scalar-relativistic r²SCAN run on isolated neutral He–Re diatomic system, lowest-lying state found, unrestricted orbitals finished: ⟨S²⟩(R = 0.35 Å) = 3.76, ⟨S²⟩(R = 0.4 Å) = 3.76, ⟨S²⟩(R = 0.45 Å) = 3.76, ⟨S²⟩(R = 0.5 Å) = 0.76, ⟨S²⟩(R = 0.6 Å) = 0.76, ⟨S²⟩(R = 0.7 Å) = 0.76
scalar-relativistic r²SCAN run on isolated neutral Ti–Bi diatomic system, lowest-lying state found, unrestricted orbitals finished: ⟨S²⟩(R = 0.7 Å) = 0.76, ⟨S²⟩(R = 0.8 Å) = 0.76, ⟨S²⟩(R = 0.9 Å) = 0.75, ⟨S²⟩(R = 1 Å) = 0.75, ⟨S²⟩(R = 1.1 Å) = 0.75, ⟨S²⟩(R = 1.2 Å) = 3.79
scalar-relativistic r²SCAN run on isolated neutral Ag–Pb diatomic system, lowest-lying state found, unrestricted orbitals finished: ⟨S²⟩(R = 0.9 Å) = 0.75, ⟨S²⟩(R = 1 Å) = 0.76, ⟨S²⟩(R = 1.1 Å) = 0.76, ⟨S²⟩(R = 1.2 Å) = 0.76, ⟨S²⟩(R = 1.3 Å) = 3.76, ⟨S²⟩(R = 1.4 Å) = 3.76
scalar-relativistic r²SCAN run on an isolated pair of neutral Kr and Bi atoms, lowest electronic state found, spin-unrestricted finished: ⟨S²⟩(R = 0.8 Å) = 0.76, ⟨S²⟩(R = 0.9 Å) = 0.76, ⟨S²⟩(R = 1 Å) = 0.76, ⟨S²⟩(R = 1.1 Å) = 0.76, ⟨S²⟩(R = 1.2 Å) = 0.76, ⟨S²⟩(R = 1.3 Å) = 0.76
scalar-relativistic r²SCAN run on isolated neutral F–Ru diatomic system, lowest-lying state found, unrestricted orbitals finished: ⟨S²⟩(R = 0.5 Å) = 3.76, ⟨S²⟩(R = 0.6 Å) = 0.81, ⟨S²⟩(R = 0.7 Å) = 0.78, ⟨S²⟩(R = 0.8 Å) = 0.77, ⟨S²⟩(R = 0.9 Å) = 0.76, ⟨S²⟩(R = 1 Å) = 0.75
scalar-relativistic r²SCAN run on isolated neutral Ga–Hg diatomic system, lowest-lying state found, unrestricted orbitals finished: ⟨S²⟩(R = 0.35 Å) = 3.77, ⟨S²⟩(R = 0.4 Å) = 0.83, ⟨S²⟩(R = 0.45 Å) = 0.77, ⟨S²⟩(R = 0.5 Å) = 0.76, ⟨S²⟩(R = 0.6 Å) = 0.76, ⟨S²⟩(R = 0.7 Å) = 0.76
scalar-relativistic r²SCAN run on isolated neutral Rb–In diatomic system, lowest-lying state found, unrestricted orbitals finished: ⟨S²⟩(R = 2.2 Å) = 2.01, ⟨S²⟩(R = 2.4 Å) = 2.01, ⟨S²⟩(R = 2.6 Å) = 2.01, ⟨S²⟩(R = 2.8 Å) = 2.01, ⟨S²⟩(R = 3 Å) = 2.01
scalar-relativistic r²SCAN run on an isolated pair of neutral Ba and Tl atoms, lowest electronic state found, spin-unrestricted finished: ⟨S²⟩(R = 0.4 Å) = 0.75, ⟨S²⟩(R = 0.45 Å) = 0.75, ⟨S²⟩(R = 0.5 Å) = 0.75, ⟨S²⟩(R = 0.6 Å) = 0.75, ⟨S²⟩(R = 0.7 Å) = 8.76, ⟨S²⟩(R = 0.8 Å) = 3.87
scalar-relativistic r²SCAN run on isolated neutral Mn–Se diatomic system, lowest-lying state found, unrestricted orbitals finished: ⟨S²⟩(R = 0.6 Å) = 0.76, ⟨S²⟩(R = 0.7 Å) = 3.76, ⟨S²⟩(R = 0.8 Å) = 3.76, ⟨S²⟩(R = 0.9 Å) = 3.76, ⟨S²⟩(R = 1 Å) = 3.76, ⟨S²⟩(R = 1.1 Å) = 8.76
scalar-relativistic r²SCAN run on an isolated pair of neutral Na and Hg atoms, lowest electronic state found, spin-unrestricted finished: ⟨S²⟩(R = 2 Å) = 0.75, ⟨S²⟩(R = 2.2 Å) = 0.75, ⟨S²⟩(R = 2.4 Å) = 0.75, ⟨S²⟩(R = 2.6 Å) = 0.75, ⟨S²⟩(R = 2.8 Å) = 0.75, ⟨S²⟩(R = 3 Å) = 0.75
scalar-relativistic r²SCAN run on isolated neutral Ti–Tl diatomic system, lowest-lying state found, unrestricted orbitals finished: ⟨S²⟩(R = 0.3 Å) = 0.75, ⟨S²⟩(R = 0.35 Å) = 0.76, ⟨S²⟩(R = 0.4 Å) = 0.76, ⟨S²⟩(R = 0.45 Å) = 3.76, ⟨S²⟩(R = 0.5 Å) = 3.76, ⟨S²⟩(R = 0.6 Å) = 0.78
scalar-relativistic r²SCAN run on isolated neutral Ar–Zr diatomic system, lowest-lying state found, unrestricted orbitals finished: ⟨S²⟩(R = 1.2 Å) = 1.00, ⟨S²⟩(R = 1.3 Å) = 1.01, ⟨S²⟩(R = 1.4 Å) = 1.01, ⟨S²⟩(R = 1.5 Å) = 1.01, ⟨S²⟩(R = 1.6 Å) = 2.36, ⟨S²⟩(R = 1.8 Å) = 2.41
scalar-relativistic r²SCAN run on isolated neutral Tc–Hf diatomic system, lowest-lying state found, unrestricted orbitals finished: ⟨S²⟩(R = 0.35 Å) = 0.76, ⟨S²⟩(R = 0.4 Å) = 3.76, ⟨S²⟩(R = 0.45 Å) = 0.75, ⟨S²⟩(R = 0.5 Å) = 0.75, ⟨S²⟩(R = 0.6 Å) = 0.75, ⟨S²⟩(R = 0.7 Å) = 0.76
scalar-relativistic r²SCAN run on isolated neutral P–W diatomic system, lowest-lying state found, unrestricted orbitals finished: ⟨S²⟩(R = 1.2 Å) = 0.94, ⟨S²⟩(R = 1.3 Å) = 1.76, ⟨S²⟩(R = 1.4 Å) = 3.77, ⟨S²⟩(R = 1.5 Å) = 3.76, ⟨S²⟩(R = 1.6 Å) = 3.77, ⟨S²⟩(R = 1.8 Å) = 3.79
scalar-relativistic r²SCAN run on isolated neutral Cu–Zr diatomic system, lowest-lying state found, unrestricted orbitals finished: ⟨S²⟩(R = 2 Å) = 3.77, ⟨S²⟩(R = 2.2 Å) = 3.77
scalar-relativistic r²SCAN run on isolated neutral Fe–Ru diatomic system, lowest-lying state found, unrestricted orbitals finished: ⟨S²⟩(R = 0.25 Å) = 2.00, ⟨S²⟩(R = 0.3 Å) = 0.00, ⟨S²⟩(R = 0.35 Å) = 0.00, ⟨S²⟩(R = 0.4 Å) = 2.01, ⟨S²⟩(R = 0.45 Å) = 2.03, ⟨S²⟩(R = 0.5 Å) = 2.01
scalar-relativistic r²SCAN run on an isolated pair of neutral Ag and Sn atoms, lowest electronic state found, spin-unrestricted finished: ⟨S²⟩(R = 1.4 Å) = 3.76, ⟨S²⟩(R = 1.5 Å) = 3.76, ⟨S²⟩(R = 1.6 Å) = 3.76, ⟨S²⟩(R = 1.8 Å) = 0.76, ⟨S²⟩(R = 2 Å) = 0.76, ⟨S²⟩(R = 2.2 Å) = 0.76
scalar-relativistic r²SCAN run on isolated neutral Ni–Rh diatomic system, lowest-lying state found, unrestricted orbitals finished: ⟨S²⟩(R = 1.3 Å) = 0.77, ⟨S²⟩(R = 1.4 Å) = 0.76, ⟨S²⟩(R = 1.5 Å) = 3.76, ⟨S²⟩(R = 1.6 Å) = 3.76, ⟨S²⟩(R = 1.8 Å) = 3.77, ⟨S²⟩(R = 2 Å) = 3.79
scalar-relativistic r²SCAN run on an isolated pair of neutral Ar and Au atoms, lowest electronic state found, spin-unrestricted finished: ⟨S²⟩(R = 0.3 Å) = 0.75, ⟨S²⟩(R = 0.35 Å) = 0.75, ⟨S²⟩(R = 0.4 Å) = 0.75, ⟨S²⟩(R = 0.45 Å) = 0.76, ⟨S²⟩(R = 0.5 Å) = 0.76, ⟨S²⟩(R = 0.6 Å) = 0.75
scalar-relativistic r²SCAN run on an isolated pair of neutral Cl and Mn atoms, lowest electronic state found, spin-unrestricted finished: ⟨S²⟩(R = 0.2 Å) = 0.00, ⟨S²⟩(R = 0.25 Å) = 2.01, ⟨S²⟩(R = 0.3 Å) = 2.01, ⟨S²⟩(R = 0.35 Å) = 2.01, ⟨S²⟩(R = 0.4 Å) = 2.00, ⟨S²⟩(R = 0.45 Å) = 0.00
scalar-relativistic r²SCAN run on isolated neutral Ti–V diatomic system, lowest-lying state found, unrestricted orbitals finished: ⟨S²⟩(R = 0.2 Å) = 0.76, ⟨S²⟩(R = 0.25 Å) = 0.76, ⟨S²⟩(R = 0.3 Å) = 0.77, ⟨S²⟩(R = 0.35 Å) = 0.77, ⟨S²⟩(R = 0.4 Å) = 0.77, ⟨S²⟩(R = 0.45 Å) = 0.77
scalar-relativistic r²SCAN run on isolated neutral Na–Lu diatomic system, lowest-lying state found, unrestricted orbitals finished: ⟨S²⟩(R = 2 Å) = 2.10, ⟨S²⟩(R = 2.2 Å) = 2.12, ⟨S²⟩(R = 2.4 Å) = 2.14, ⟨S²⟩(R = 2.6 Å) = 2.15, ⟨S²⟩(R = 2.8 Å) = 2.10, ⟨S²⟩(R = 3 Å) = 2.09
scalar-relativistic r²SCAN run on an isolated pair of neutral Mn and Br atoms, lowest electronic state found, spin-unrestricted finished: ⟨S²⟩(R = 0.6 Å) = 2.02, ⟨S²⟩(R = 0.7 Å) = 2.01, ⟨S²⟩(R = 0.8 Å) = 0.00, ⟨S²⟩(R = 0.9 Å) = 2.03, ⟨S²⟩(R = 1 Å) = 2.10, ⟨S²⟩(R = 1.1 Å) = 6.01
scalar-relativistic r²SCAN run on isolated neutral Ar–Sc diatomic system, lowest-lying state found, unrestricted orbitals finished: ⟨S²⟩(R = 0.5 Å) = 3.76, ⟨S²⟩(R = 0.6 Å) = 3.76, ⟨S²⟩(R = 0.7 Å) = 3.75, ⟨S²⟩(R = 0.8 Å) = 8.75, ⟨S²⟩(R = 0.9 Å) = 8.75, ⟨S²⟩(R = 1 Å) = 8.75
scalar-relativistic r²SCAN run on isolated neutral N–Mg diatomic system, lowest-lying state found, unrestricted orbitals finished: ⟨S²⟩(R = 0.07 Å) = 0.75, ⟨S²⟩(R = 0.1 Å) = 0.75, ⟨S²⟩(R = 0.125 Å) = 0.75, ⟨S²⟩(R = 0.15 Å) = 0.75, ⟨S²⟩(R = 0.2 Å) = 0.76, ⟨S²⟩(R = 0.25 Å) = 0.76
scalar-relativistic r²SCAN run on isolated neutral Nb–Os diatomic system, lowest-lying state found, unrestricted orbitals finished: ⟨S²⟩(R = 0.35 Å) = 0.75, ⟨S²⟩(R = 0.4 Å) = 1.19, ⟨S²⟩(R = 0.45 Å) = 3.76, ⟨S²⟩(R = 0.5 Å) = 3.75, ⟨S²⟩(R = 0.6 Å) = 3.76, ⟨S²⟩(R = 0.7 Å) = 3.75
scalar-relativistic r²SCAN run on isolated neutral He–Cd diatomic system, lowest-lying state found, unrestricted orbitals finished: ⟨S²⟩(R = 0.3 Å) = 2.00, ⟨S²⟩(R = 0.35 Å) = 0.00, ⟨S²⟩(R = 0.4 Å) = 0.00, ⟨S²⟩(R = 0.45 Å) = 0.00, ⟨S²⟩(R = 0.5 Å) = 0.00, ⟨S²⟩(R = 0.6 Å) = 0.00
scalar-relativistic r²SCAN run on isolated neutral Pd–Sb diatomic system, lowest-lying state found, unrestricted orbitals finished: ⟨S²⟩(R = 0.35 Å) = 3.77, ⟨S²⟩(R = 0.4 Å) = 3.76, ⟨S²⟩(R = 0.45 Å) = 0.77, ⟨S²⟩(R = 0.5 Å) = 1.75, ⟨S²⟩(R = 0.6 Å) = 0.76, ⟨S²⟩(R = 0.7 Å) = 1.02
scalar-relativistic r²SCAN run on pair of neutral Nb atoms in vacuum, lowest-lying state found, unrestricted orbitals finished: ⟨S²⟩(R = 0.3 Å) = 0.00, ⟨S²⟩(R = 0.35 Å) = 2.01, ⟨S²⟩(R = 0.4 Å) = 2.00, ⟨S²⟩(R = 0.45 Å) = 0.65, ⟨S²⟩(R = 0.5 Å) = 0.61, ⟨S²⟩(R = 0.6 Å) = 0.00
scalar-relativistic r²SCAN run on isolated neutral Ca–Zn diatomic system, lowest-lying state found, unrestricted orbitals finished: ⟨S²⟩(R = 3 Å) = 0.00, ⟨S²⟩(R = 3.25 Å) = 0.00
scalar-relativistic r²SCAN run on an isolated pair of neutral Y and Rh atoms, lowest electronic state found, spin-unrestricted finished: ⟨S²⟩(R = 0.7 Å) = 2.01, ⟨S²⟩(R = 0.8 Å) = 0.00, ⟨S²⟩(R = 0.9 Å) = 0.00, ⟨S²⟩(R = 1 Å) = 0.00, ⟨S²⟩(R = 1.1 Å) = 0.00, ⟨S²⟩(R = 1.2 Å) = 0.00
scalar-relativistic r²SCAN run on isolated neutral Ge–W diatomic system, lowest-lying state found, unrestricted orbitals finished: ⟨S²⟩(R = 0.8 Å) = 0.00, ⟨S²⟩(R = 0.9 Å) = 0.00, ⟨S²⟩(R = 1 Å) = 0.00, ⟨S²⟩(R = 1.1 Å) = 2.01, ⟨S²⟩(R = 1.2 Å) = 2.01, ⟨S²⟩(R = 1.3 Å) = 2.61